DFT results

[r2SCAN meta-GGA] amorphous InGaZnO₄ (a-InGaZnO₄), O atom (bonded to 1 Ga and 2 Zn; 3.26 Å from the defect) at an O vacancy (charge +2; the missing O was bonded to 1 Ga and 2 Zn; nearest metals Zn at 1.9 Å, Ga at 2.1 Å, Zn at 2.6 Å, Zn at 2.8 Å and Zn at 3.3 Å) (remark: such values missed their lab check; a learned potential made the glass): quadrupole coupling C_Q of ¹⁷O = 4.64 MHz, field-gradient asymmetry η = 0.20